Computed values

Q: What does DFT-PBEsol give for the band of the rock of SiH3 bonded to Si (2 modes per cell) at the reacting site after the step Si2H6(g) → SiH3* + SiH3* (at the two atoms of one dimer (bare Si and bare Ge)) on otherwise H-passivated Si(001)-(2×1) surface (2.4 nm² cell) (remark: the product may have lower forms)?
A: The intensity-weighted mean harmonic frequency is 489 cm-1.

Task: estimate the CCSD(T)//ωB97X-D3(BJ) result for the gas-phase ion-pair formation e⁻ + IO → O⁻ + I⁺ + e⁻ (remark: not checked against measurements).
Answer: 0 K thermochemical threshold energy 11.09 eV

Q: What does DFT-r2SCAN give for polar orthorhombic (Pca21) Hf0.5Zr0.5O2 with Mo on 12.5% of the cation sites and compensating vacancies on 6.25% of the cation sites (stress-free, one quasi-random Zr14Hf12Mo4O64 cell, uniform polarization reversal with oxygen crossing the cation planes, through Pbcm) (remark: the same calculation in r2SCAN+rVV10 missed its lab check; real films switch at far lower fields)?
A: The ideal coercive field from the steepest point of the switching energy profile, forward is 26.5 MV/cm and the intrinsic switching field from the maximum slope of the energy path, backward is 26.3 MV/cm.

Q: What does r2SCAN ΔSCF on r2SCAN+rVV10 geometries give for an F atom (bonded to Si of the surface) of adsorbed atomic F on clean Si-Co-Si trilayer-terminated CoSi2(111) (coverage 0.91 per nm²) (remark: its lab check passed, but had no case like this)?
A: The binding energy Eb of the fluorine 1s level with respect to the Fermi energy after calibration to one experimental line is 684.57 eV.

Q: What does DFT-r2SCAN give for regular Ga-O bonding site near the all-amorphous interface of Al2O3 on In3GaZn2O8 (0.4 Å into the amorphous Al2O3 from interface 1, total charge 0, reaction: Ga-O + H2 → Ga-H + H-O) (remark: one path at one site in one model; not checked against measurements)?
A: The initial-state energy on the reaction path, measured from the bare neutral site and isolated H2 is 0.28 eV, the transition-state energy relative to the isolated neutral site and gas-phase H2 is 1.71 eV and the EFS relative to neutral site + H2(g) is 1.54 eV.

Task: estimate the transition-state theory on HSE06-D3(BJ)//r2SCAN+rVV10 result for the reaction [C2H5O]* + MoCl5 → Cl* + [C2H5O]MoCl4 at a full inhibitor layer of ethanol (bound by EtOH + OH* → C2H5O* + H2O; 5.9 per nm²) on amorphous HfO2 with 6.7 OH/nm² (1.19 nm² cell, gas at 10 Pa) (remark: not checked against measurements; an unconfirmed saddle; its electronic state is in doubt; one patch of a glass that a learned potential made; with estimated vibrations).
Answer: log10 of the net rate per site in s⁻¹ at 250 °C, ignoring competing reactions -6.1, log10 of the net rate per site in s⁻¹ at 400 °C, ignoring competing reactions -5.2 and log10 of the net rate per site in s⁻¹ at 550 °C, ignoring competing reactions -4.6

Task: estimate the CCSD(T)//ωB97X-D3(BJ) result for the gas-phase DEA pathway from WF3(NH2) to the fragment anion NH2⁻ and its neutral counterpart WF3 (remark: not checked against measurements; a ground state's spin is unsure).
Answer: 0 K thermochemical threshold energy 3.09 eV

Q: What does transition-state theory on HSE06-D3(BJ) on r2SCAN+rVV10 geometries give for a single Cl atom on free-standing nanoporous graphene (one hexagon of six C atoms removed, 6 pore-edge atoms substituted by N) (remark: not checked against measurements; rough, by a factor of ten or more; no tunnelling)?
A: The log_10[k(25 °C)/s⁻¹] for crossing the sheet-penetration barrier from the site where it lands is 1.9 and the log_10[k(400 °C)/s⁻¹] for crossing the sheet-penetration barrier from the site where it lands is 7.5.

Q: What does transition-state theory on r2SCAN+rVV10 give for the reaction [C6H4N3]* + MoCl5 → Cl* + [C6H4N3]MoCl4* at a full inhibitor layer of benzotriazole (bound by benzotriazole → C6H4N3* + ½ H2; 5.0 per nm²) on clean (100)-oriented TiN surface (1.78 nm² cell, gas at 10 Pa) (remark: not checked against measurements; a structure isn't fully relaxed; from a constrained structure, not a true saddle; its electronic state is in doubt; the adsorbed precursor is ionized, so this holds only at about one per cell; with estimated vibrations)?
A: The log₁₀ of the Arrhenius prefactor for the surface reaction starting from the adsorbed state, in s⁻¹, at 400 °C is 10.8 and the common logarithm of the forward reaction rate coefficient (per second, from the adsorbed state) at 400 °C is -35.3.

Task: estimate the DFT-r2SCAN result for ZrO2 (Pca2₁) doped with Ce at 12.5% of the cation sublattice ((111) film at 0% biaxial strain, one quasi-random Zr28Ce4O64 cell, single domain, axis 1 the long one and 3 along the polarization as counted from fluorite) (remark: not checked against measurements).
Answer: effective piezoelectric coefficient d33,f of a clamped film along the film normal -2.92 pm/V

Q: What does LAK give for C on O's site in a stack of monoclinic HfO2(010) between W(110) electrodes (1.4 Å from the electrode's outer plane at interface 1, at a site bonded to 1 Hf + 2 W, 9.4×10¹³ per cm²) (remark: one site in one model; the defect moves or rebonds away from this site; includes a wider rearrangement of the stack; only its sign was checked against measurements)?
A: The ΔSBH for electrons (positive = increase in effective work function) is 0.06 eV.

Q: What does HSE06 on r2SCAN+rVV10 geometries give for a freestanding (001)-oriented monoclinic ZrO2 (P21/c) thin film with a thickness of 3 cation layers (bare) (remark: not checked against measurements; it may have no barrier to the lower form; only metastable; the k-mesh can miss a band edge)?
A: The ionization energy of the surface with the higher vacuum level is 8.02 eV, the ionization energy of the surface with the lower vacuum level is 7.80 eV, the electron affinity of the surface with the higher vacuum level is 3.02 eV, the EEA on the low-vacuum-level side of the slab is 2.80 eV and the calculated energy band gap (counting any surface states) is 5.00 eV.

Q: What does HSE06 on r2SCAN geometries give for an O atom (bonded to 1 In, 1 Ga and 1 Zn; 3.61 Å from the defect) at an O vacancy holding two H (charge 0; as two H on metals; the missing O was bonded to 1 Ga and 2 Zn; nearest metals Ga at 1.8 Å, Zn at 2.0 Å, Zn at 2.8 Å, In at 2.9 Å and Ga at 3.7 Å) in low-density non-crystalline InGaZnO4 (mass density 4.75 g/cm³) (remark: such values missed their lab check; a learned potential made the glass)?
A: The ¹⁷O NMR quadrupolar coupling parameter C_Q is 4.55 MHz.

Q: What does transition-state theory on r2SCAN+rVV10 give for the reaction [C4H9S]* + Ru(tmm)(CO)3 → [C4H9S]Ru(tmm)(CO)2* + CO (Ru(tmm)(CO)3 = tricarbonyl(trimethylenemethane)ruthenium) at a full inhibitor layer of diethyl sulfide (bound by Et2S → C4H9S* + ½ H2; 2.7 per nm²) on Cu (111), bare (1.48 nm² cell, gas at 10 Pa) (remark: not checked against measurements; an unconfirmed saddle; with estimated vibrations)?
A: The Arrhenius activation energy of the reaction from the adsorbed state at 250 °C is 1.52 eV, the log₁₀ of the Arrhenius prefactor for the surface reaction starting from the adsorbed state, in s⁻¹, at 250 °C is 13.0, the common logarithm of the forward reaction rate coefficient (per second, from the adsorbed state) at 250 °C is -1.6, the log kb (base 10, backward reaction, s⁻¹) at 250 °C is 7.9 and the log10 of the probability of reaction per gas-surface collision at 250 °C is -16.4.

Task: estimate the r2SCAN+rVV10 result for the reaction Cl* + H* → HCl(g) (recombinative desorption) at the two atoms of one dimer (Si-Cl and Si-H) on otherwise H-covered Si(001)-2×1, with one Ge atom just under the site (2.36 nm² cell) (remark: not checked against measurements).
Answer: reaction energy with products at infinite separation 3.07 eV

Q: What does r2SCAN+rVV10 give for Al adatom on free-standing monolayer 2H-WS2?
A: The q at EF = E_VBM + Eg/2 is 1 e.